| Crystal | System | Functional | Remark | Result |
|---|---|---|---|---|
| MFM capacitor of tetragonal (P4mm) PbZr0.5Ti0.5O3 (001) with its Co-terminated CoAl(001) top and bottom electrodes shorted | 16 cation planes thick, ending in (Zr,Ti)O2 below and PbO above, ordered alloy, CsCl-type CoAl strained to fit the film, abrupt single-domain model | LDA on r²SCAN+rVV10 geometries | not checked against measurements; sensitive to spin; a band edge may be pinned at the Fermi level; a band edge is near the Fermi level in r2SCAN+rVV10, so carriers may spill into the film | difference between the polarities in the two interfaces' mean electron barrier (polarized up minus down) 0.05 eV |
| short-circuited TiN(111)/wz-Al0.67Sc0.33N(0001)/TiN(111) heterostructure with each electrode terminated by its Ti plane | 8 cation planes thick, ordered alloy with zigzag chains of the rarer cation, rock-salt TiN strained to fit the film, abrupt single-domain model, with Pt in place of the metal of the electrode's first plane at its top interface | PBEsol on r²SCAN+rVV10 geometries | not checked against measurements; the electrode is strained by up to 5.6%; an electrode reconstructed | difference between the polarities in the two interfaces' mean electron barrier (polarized up minus down) -0.16 eV; energy difference between the polarities (polarized up minus down) -1.88 J/m² |
| shorted capacitor of wurtzite Al0.67Sc0.33N (0001) on Mo(110) and under Ru(0001) | 8 cation planes thick, ordered alloy with zigzag chains of the rarer cation, bcc Mo and hcp Ru strained to fit the film, abrupt single-domain model | RPBE on r²SCAN+rVV10 geometries | not checked against measurements | difference between the polarities in the two interfaces' mean electron barrier (polarized up minus down) -0.10 eV |
| ferroelectric Pca2_1 Hf0.5Zr0.5O2(001) film sandwiched between Ti-terminated TiN(111) electrodes under short-circuit conditions | 8 cation planes thick, ordered alloy, rock-salt TiN strained to fit the film, abrupt single-domain model, polarization counted from cubic fluorite, with Y in place of all the outermost cations and 1/2 O removed for each outermost cation at its top interface | RPBE on r²SCAN+rVV10 geometries | not checked against measurements | difference between the polarities in the two interfaces' mean electron barrier (polarized up minus down) -0.40 eV; energy difference between the polarities (polarized up minus down) -0.53 J/m² |
| metal-ferroelectric-metal stack of (111)-oriented Pca2_1 Hf0.5Zr0.5O2 and Pt(111) electrodes at zero bias | 6 cation planes thick, ordered alloy, fcc Pt strained to fit the film, abrupt single-domain model, polarization counted from cubic fluorite, with 1/2 N added for each outermost cation at its top interface | TASK on r²SCAN+rVV10 geometries | not checked against measurements; an electrode reconstructed | difference between the polarities in the two interfaces' mean electron barrier (polarized up minus down) -0.43 eV |
| ferroelectric o-phase (Pca21) ZrO2 (001) layer between two grounded Mo (110) contacts | 8 cation planes thick, bcc Mo strained to fit the film, abrupt single-domain model, polarization counted from cubic fluorite, with 1/2 O removed and 1/2 N added for each outermost cation at its top interface | r²SCAN+rVV10 | not checked against measurements | difference between the polarities in the two interfaces' mean electron barrier (polarized up minus down) -0.36 eV; energy difference between the polarities (polarized up minus down) -0.06 J/m²; voltage on the top electrode that makes both polarities equally stable (to first order) 0.06 V |
| ferroelectric o-phase (Pca21) ZrO2 (111) layer between two grounded Ru (0001) contacts | 6 cation planes thick, hcp Ru strained to fit the film, abrupt single-domain model, polarization counted from cubic fluorite, with 1/2 O added for each outermost cation at its top interface | PBEsol on r²SCAN+rVV10 geometries | not checked against measurements | difference between the polarities in the two interfaces' mean electron barrier (polarized up minus down) -0.04 eV; energy difference between the polarities (polarized up minus down) -0.53 J/m² |